Calculated properties

KScHf2O6 [Amm2] / DFT (r2SCAN) (remark: doubtful) / electron effective mass: 2.27 m_e